Simulation summary

Within DFT-HSE06, Y_Ti at the C49-TiSi₂(010)/Si(001) interface (at a coverage of 1.69 × 10¹⁴ atoms cm⁻²) (remark: the contact is strongly strained; a lone dopant may differ; an idealized interface; the same calculation in r2SCAN failed its lab check) is found to have a segregation energy (from the interior of C49-TiSi2) of -1.60 eV.
substitutional As on the Ge or Si site at the SiO₂/Si₀.₅Ge₀.₅(001) heterointerface (at a coverage of 1.62 × 10¹⁴ atoms cm⁻²) was studied in DFT-r2SCAN (remark: an idealized interface; this method failed its lab check), where its segregation energy (from the interior of Si0.5Ge0.5) equals -0.05 eV.
Within DFT-r2SCAN, Bi in place of Ge or Si at the interface of Ge on Si0.25Ge0.75(001) (1.59×10¹⁴ per cm²) (remark: the alloy is an ordered stand-in) is found to have a segregation energy (from the interior of Si0.25Ge0.75) of 0.00 eV, a segregation energy (from the interior of Ge) of -0.02 eV and a partition energy (inside Ge less inside Si0.25Ge0.75) of 0.02 eV.
substitutional Te on the As site at the Al₀.₅Ga₀.₅As/GaAs(001) interface (at a coverage of 0.78 × 10¹⁴ atoms cm⁻²) was studied in DFT-r2SCAN, where its segregation energy (from the interior of GaAs) equals 0.01 eV and its segregation energy (from the interior of Al0.5Ga0.5As) equals -0.04 eV.
Within DFT-r2SCAN, P in place of Si at the interface of Al(001) on Si(001) (1.69×10¹⁴ per cm²) (remark: the contact is strongly strained; the reference site may not be converged; a lone dopant may differ; an idealized interface; this method failed its lab check) is found to have a segregation energy (from the interior of Si) of -1.43 eV.
Ge in place of Ga at the interface of TiN(111) on GaN(10-10) (3.03×10¹⁴ per cm²) was studied in DFT-r2SCAN (remark: a nearly equal site gives another shift; the reference site may not be converged; a lone dopant may differ; an idealized interface; this method failed its lab check on Si and Ge), where its segregation energy (from the interior of GaN) equals -1.82 eV.
S_Si at the NiSi₂(001)/Si(001) interface (at a coverage of 1.69 × 10¹⁴ atoms cm⁻²) was studied in DFT-HSE06 (remark: a lone dopant may differ; an idealized interface; the same calculation in r2SCAN failed its lab check), where its segregation energy (from the interior of Si) equals -0.83 eV, its segregation energy (from the interior of NiSi2) equals -0.69 eV, its partition energy (inside NiSi2 less inside Si) equals -0.14 eV and its shift of the electron barrier (doped less clean) equals 0.00 eV.
As in place of Ge or Si at the interface of Si0.75Ge0.25 on Si(110) (1.19×10¹⁴ per cm²) was studied in DFT-r2SCAN (remark: the alloy is an ordered stand-in), where its segregation energy (from the interior of Si) equals -0.02 eV, its segregation energy (from the interior of Si0.75Ge0.25) equals 0.02 eV and its partition energy (inside Si0.75Ge0.25 less inside Si) equals -0.04 eV.
Within DFT-HSE06, substitutional B at the SiO₂/Si(111) interface, Si site, graded interface model (at a coverage of 1.95 × 10¹⁴ atoms cm⁻²) (remark: a nearly equal site gives another shift; an idealized interface; this method failed its lab check) is found to have a segregation energy (from the interior of Si) of -0.11 eV.
Within DFT-HSE06, F as an interstitial at the interface of Ti(0001) on 4H-SiC(0001) (3.05×10¹⁴ per cm²) (remark: the contact is strongly strained; the reference site may not be converged; a lone dopant may differ; an idealized interface; the same calculation in r2SCAN failed its lab check on Si and Ge) is found to have a segregation energy (from the interior of 4H-SiC) of -6.15 eV, a segregation energy (from the interior of Ti) of -0.19 eV and a partition energy (inside Ti less inside 4H-SiC) of -5.96 eV.
Within DFT-r2SCAN, N_Si at the NiSi₂(110)/Si(110) interface (at a coverage of 1.59 × 10¹⁴ atoms cm⁻²) (remark: another sort of site lies lower; a lone dopant may differ; an idealized interface; this method failed its lab check) is found to have a segregation energy (from the interior of Si) of -1.17 eV, a segregation energy (from the interior of NiSi2) of -1.55 eV, a partition energy (inside NiSi2 less inside Si) of 0.38 eV and a shift of the electron barrier (doped less clean) of 0.19 eV.
Ti₅Si₃(0001)/Si(111) contact with Ge dopant atoms on interfacial Si sites (at a coverage of 0.65 × 10¹⁴ atoms cm⁻²) was studied in DFT-r2SCAN (remark: another sort of site lies lower; the contact is strongly strained; an idealized interface; this method failed its lab check), where its segregation energy (from the interior of Si) equals -0.10 eV and its segregation energy (from the interior of Ti5Si3) equals -0.13 eV.